DFT results

Within r2SCAN+D4, neutral Gaᵢ in BaAuZn₂Ga [No. 107] (25-atom supercell) is found to have a density of states within about 0.4 eV of the Fermi level of 0.390 states/eV per atom.
CuGe₂As₃ [No. 8] was studied in DFT-r2SCAN, where its density of states within about 0.4 eV of the Fermi level equals 0.106 states/eV per atom.
Within DFT-r2SCAN, Nb₄V₂Mo₃(0001) [No. 164] (16.3 Å thick film) is found to have a work function of 3.94 eV.
C substituting for S (4-fold site) in AgAlS2 [P3m1] (1 in 18) was studied in DFT-HSE06, where its calculated widest gap near the Fermi level equals 1.146 eV, its calculated gap between filled and empty levels equals 0.000 eV, its net spin moment of the cell equals 2 μB and its largest spin moment on one atom equals 0.520 μB. As measured, undoped AgAlS2 (chalcopyrite, I-42d) has a band gap of 3.13 eV.
Within DFT-HSE06, the (001) surface of YMoO3 [Pnma] (10.4 Å film) (remark: not the ground state) is found to have a magnetic moment of 0.60 μB per atom.
A (001)-oriented slab of MgAs₂ (around 8 Å in thickness) was studied in optB88-vdW, where its ionization energy equals 4.54 eV.
Within DFT-PBEsol, Ti3PdPt2In3 [P-6] is found to have a volume of 17.2 Å³ per atom.
Na₅LiO₆ [No. 155] was studied in MACE-MPA-0+D3(BJ) (machine-learned potential), where its volume equals 12.6 Å³ per atom.
Neutral v_Mg (next to 3 S and 1 Se) in Mg₃Zn₄S₂Se₅ [No. 160] (42-atom supercell, elemental reference states) was studied in DFT (LDA) (remark: doubtful: it includes the strain energy of another functional's geometry), where its formation energy equals 6.10 eV.
Within HISS, the (100) surface of Fe4Co3Pd [I4/mmm] (3.8 Å film) is found to have a magnetic moment of 2.38 μB per atom.
Neutral As_Sb in La₆Sb₂AsTe₃ [No. 2] (36-atom supercell) was studied in DFT-PBEsol, where its density of states within about 0.4 eV of the Fermi level equals 0.453 states/eV per atom.
Ba₂Fe₃CuGa₁₀ [No. 8] was studied in PET-OMat-S (machine-learned potential), where its volume equals 19.3 Å³ per atom.